Calculated properties

IrBa6S2I3 [C2/m]
functional: r²SCAN+rVV10
average partial charge on barium by Bader partitioning: 1.28 e
average partial charge on iridium by Bader partitioning: -2.20 e
average partial charge on sulfur by Bader partitioning: -1.49 e
average partial charge on iodine by Bader partitioning: -0.83 e

Pd14AuZn [Amm2]
functional: r2SCAN
average partial charge on palladium by Bader partitioning: -0.03 e
average partial charge on gold by Bader partitioning: -0.23 e
average partial charge on zinc by Bader partitioning: 0.63 e

Ru8Ca3SrBa12O36 [P-3m1]
functional: r2SCAN
average partial charge on barium by Bader partitioning: 1.62 e
average partial charge on strontium by Bader partitioning: 1.60 e
average partial charge on calcium by Bader partitioning: 1.56 e
average partial charge on ruthenium by Bader partitioning: 2.05 e
average partial charge on oxygen by Bader partitioning: -1.17 e

Cr2ScC2 [Fddd]
functional: r2SCAN
average partial charge on scandium by Bader partitioning: 1.62 e
average partial charge on chromium by Bader partitioning: 0.94 e
average partial charge on carbon by Bader partitioning: -1.75 e

In3Ag2La [Immm]
functional: r2SCAN
average partial charge on lanthanum by Bader partitioning: 1.42 e
average partial charge on silver by Bader partitioning: -0.65 e
average partial charge on indium by Bader partitioning: -0.04 e

Sc4C2TeS [P-6m2]
functional: r2SCAN
average partial charge on scandium by Bader partitioning: 1.73 e
average partial charge on carbon by Bader partitioning: -2.20 e
average partial charge on tellurium by Bader partitioning: -1.09 e
average partial charge on sulfur by Bader partitioning: -1.41 e

Pt3IrTe8 [C2/m]
functional: r²SCAN+rVV10
average partial charge on platinum by Bader partitioning: -0.46 e
average partial charge on iridium by Bader partitioning: -0.39 e
average partial charge on tellurium by Bader partitioning: 0.22 e

Au4MgK2S4 [Ibam]
functional: r2SCAN
average partial charge on potassium by Bader partitioning: 0.84 e
average partial charge on magnesium by Bader partitioning: 1.68 e
average partial charge on gold by Bader partitioning: 0.01 e
average partial charge on sulfur by Bader partitioning: -0.85 e

ScMnLa2Se6 [P2_1/c]
functional: r²SCAN+rVV10
average partial charge on lanthanum by Bader partitioning: 1.86 e
average partial charge on manganese by Bader partitioning: 1.21 e
average partial charge on scandium by Bader partitioning: 1.77 e
average partial charge on selenium by Bader partitioning: -1.12 e

Zn2MgO3 [Imm2]
functional: r2SCAN
average partial charge on magnesium by Bader partitioning: 1.73 e
average partial charge on zinc by Bader partitioning: 1.26 e
average partial charge on oxygen by Bader partitioning: -1.42 e

C8H6ClNO [P21/c]
functional: r²SCAN+rVV10
average partial charge on carbon by Bader partitioning: 0.24 e
average partial charge on hydrogen by Bader partitioning: 0.16 e
average partial charge on oxygen by Bader partitioning: -1.26 e
average partial charge on nitrogen by Bader partitioning: -1.36 e
average partial charge on chlorine by Bader partitioning: -0.27 e

Fe14MnGe [Cmmm]
functional: r2SCAN
average partial charge on manganese by Bader partitioning: 0.29 e
average partial charge on iron by Bader partitioning: 0.01 e
average partial charge on germanium by Bader partitioning: -0.45 e

PtLa4Te3 [Cmmm]
functional: r²SCAN+rVV10
average partial charge on lanthanum by Bader partitioning: 1.55 e
average partial charge on platinum by Bader partitioning: -2.07 e
average partial charge on tellurium by Bader partitioning: -1.37 e

ZrULi2O6 [R3]
functional: r2SCAN
average partial charge on lithium by Bader partitioning: 0.91 e
average partial charge on uranium by Bader partitioning: 3.02 e
average partial charge on zirconium by Bader partitioning: 2.70 e
average partial charge on oxygen by Bader partitioning: -1.26 e

C12H12BrP [C2/m]
functional: r²SCAN+rVV10
average partial charge on carbon by Bader partitioning: -0.15 e
average partial charge on hydrogen by Bader partitioning: -0.01 e
average partial charge on phosphorus by Bader partitioning: 2.69 e
average partial charge on bromine by Bader partitioning: -0.72 e

Ag3TeSe3Cl [R3m]
functional: r²SCAN+rVV10
average partial charge on silver by Bader partitioning: 0.38 e
average partial charge on tellurium by Bader partitioning: 0.78 e
average partial charge on selenium by Bader partitioning: -0.42 e
average partial charge on chlorine by Bader partitioning: -0.65 e